formula; system; theory; remark; result
Si(100)-(2×1) with the dangling bond of each dimer atom saturated by H; "band of the symmetric Mo-Cl stretch of Cl bonded to Mo (mixed with the motion of the slab's own bonds; one mode per cell) at the reacting site after the step Si-H* + MoCl5 → Si-MoCl4* + HCl, 1.2 nm² surface cell"; r2SCAN+rVV10; "not checked against measurements; this method's intensities are noisy on Si and Ge, and weak ones by twofold or more; the product may have lower forms; less sure, as it couples to atoms that were held"; infrared intensity (per cell, field normal to the surface) 16 km/mol
low-cristobalite SiO2(101) (NH2 coverage: 4.9 nm⁻²); band of the antisymmetric C-H stretch of CH3 bonded to Si (6 modes per cell) at the reacting site after the step N-H* + SiMe3(NMe2) → N-SiMe3* + HNMe2, 1.6 nm² surface cell; DFT-PBEsol; "not checked against measurements; one of several forms of this termination; the product may have lower forms; rough, from few k-points"; infrared intensity (per cell, summed over both in-plane directions) 41 km/mol
Ge(100)-(2×1):H,OH (one of each per dimer, OH at the same end of every dimer in a row); "band of the N-C stretch of CH3 bonded to N (mixed with the C-C stretch of CH3 bonded to C; skeletal bend at Hf bonded to three N and O; the lower in wavenumber of 2 such; one mode per cell) at the reacting site after the step O-H* + Hf(NEtMe)4 → O-Hf(NEtMe)3* + HNEtMe, 1.3 nm² surface cell"; DFT-PBEsol; "not checked against measurements; the product may have lower forms"; infrared intensity (per cell, field normal to the surface) 1.5 km/mol
hydroxylated m-HfO2(-111) with 2.3 terminal and 2.3 bridging OH groups per nm²; "band of the O-H stretch of hydrogen-bonded OH bonded to two Hf (the higher in wavenumber of 2 such; one mode per cell) at the reacting site after the step O-H* + WF6 → O-WF5* + HF, 1.3 nm² surface cell"; r2SCAN+rVV10; "not checked against measurements; the product may have lower forms"; infrared intensity (per cell, field normal to the surface) 81 km/mol
(0001) surface of β-Si3N4 bearing 6.0 NH2 and 6.0 NH per square nanometer; "band of the bend of NH bonded to two Si (the lower in wavenumber of 2 such; one mode per cell) at the reacting site after the step N-H* + SiMe2(NMe2)2 → N-SiMe(NMe2)2* + CH4, 1.5 nm² surface cell"; DFT-PBEsol; "not checked against measurements; the product may have lower forms"; infrared intensity (per cell, field normal to the surface) 61 km/mol
Si0.5Ge0.5(100)-(2×1), with one H on each dimer atom; band of the bend of SiH bonded to two Ge and Si (2 modes per cell) at the reacting site after the step Si-H* + Hf(NMe2)4 → Si-Hf(NMe2)3* + HNMe2, 1.2 nm² cell; r2SCAN+rVV10; "not checked against measurements; this method's intensities are noisy on Si and Ge, and weak ones by twofold or more; one random arrangement of the alloy; the product may have lower forms"; infrared intensity (per cell, field normal to the surface) 0.1 km/mol
bare Cu(111) surface; band of the symmetric Cu-N stretch of NH bonded to C and two Cu (one mode per cell) at the reacting site after the step aniline → NHPh* + H* (aniline dissociates at a bond to H), 0.9 nm² surface cell; r2SCAN+rVV10; "not checked against measurements; the product may have lower forms"; infrared intensity (per cell, field normal to the surface) 5.0 km/mol
4H-SiC(0001) with each surface Si atom singly terminated by hydrogen; band of the antisymmetric deformation of CH3 bonded to Si (6 modes per cell) at the reacting site after the step Si-H* + SiMe3(NMe2) → Si-SiMe3* + HNMe2, 1.0 nm² surface cell; r2SCAN+rVV10; "not checked against measurements; the product may have lower forms"; infrared intensity (per cell, field normal to the surface) 3.7 km/mol